According to DFT-r2SCAN, NbTaCu3O8 in P1, triclinic has a minimum Nb–O interatomic distance of 1.85 angstrom, a minimum Ta–O interatomic distance of 1.86 angstrom and a minimum Cu–O interatomic distance of 1.91 angstrom.

At the DFT-r2SCAN level, Zn15Cu2Ba2 in R-3m, rhombohedral shows an abs. cross section per particle volume (small sphere in water, 400–700 nm) of 12 μm²/μm³ and an abs. cross section per particle volume (small sphere in water, 700–1350 nm) of 3.3 μm²/μm³.

According to DFT-r2SCAN, ScNa2SbS4 in Imma, orthorhombic has a magnitude of e²qQ/h at the Sb site of 28.0 MHz and a maximum antimony nuclear quadrupole resonance (NQR) frequency of 8.33 MHz.

At the DFT-r2SCAN level, ZrCu7Al5 in Imm2 (remark: metallic, and in good metals electrons carry most of the heat) shows a B/G of 1.64, a longitudinal speed of sound of 6.35 km s⁻¹, a sound velocity vT (shear mode) of 3.69 km s⁻¹, an average acoustic velocity of 4.09 km s⁻¹, a TD of 511 K and a κL,min of 1.3 W m-1 K-1.

According to DFT-r2SCAN, In2Cu2O5 in Pna2_1, orthorhombic has an electron mass parallel to the c-axis of 0.28 m_0, a me* along b of 0.35 m_0 and an effective electron mass in the a direction of 0.39 m_0.

At the DFT-r2SCAN level, MoSc2Ge2 in P4/mbm, tetragonal shows a closest Ge–Ge contact distance of 2.56 angstrom, a minimum Mo–Ge interatomic distance of 2.67 angstrom and a minimum Sc–Ge interatomic distance of 2.69 angstrom.

According to DFT-r2SCAN, MnY2Li3S6 in P-1, triclinic has an effective electron mass at 7° to the [10−1] direction of 0.88 m_0, an effective electron mass at 13° to the [111] direction of 1.1 m_0 and an effective electron mass at 16° to the [1−11] direction of 7.4 m_0.

At the DFT-r2SCAN level, SnIn3La12 in P4/mmm, tetragonal shows a net magnetic moment μ of 0.21 Bohr magnetons per atom.

At the DFT-r2SCAN level, Ni12Al3Ge in P4/mmm shows a calculated electronic band gap of 0.00 eV.

According to DFT-r2SCAN, Ga3RuDy in Pm-3m, cubic has a free-carrier plasma frequency of 3.55 eV, an RMS Fermi velocity of 4.96 ×10⁵ m/s and a ρλ of 20.9 ×10⁻¹⁶ Ω m².

At the r2SCAN+U level, RuFeLi4O6 in C2, monoclinic shows a ⟨q_Bader⟩(Li) of 0.90 e, a ⟨q_Bader⟩(Fe) of 1.89 e, a ⟨q_Bader⟩(Ru) of 2.07 e and a ⟨q_Bader⟩(O) of -1.26 e.

According to r2SCAN+U, Cu5O8Se2Cl2 in P2_1/c, monoclinic has a minimum Se–O interatomic distance of 1.69 angstrom, a minimum Cu–O interatomic distance of 1.94 angstrom and a minimum Cu–Cl interatomic distance of 2.27 angstrom.